First-principles data

With DFT (PBEsol), we obtain for ordered Sn0.75Ge0.25O2 in C2/m ((001) in-plane biaxial strain of +1.5%) a unit-cell parameter a of 9.451 Å, a cell parameter along the b axis of 6.372 Å, a c-axis lattice parameter of 4.623 Å, a mass density of 6.641 g/cm^3, a mean distance to the closest neighbouring atom of 1.977 Å and a minimum first-shell distance around Sn of 2.026 Å.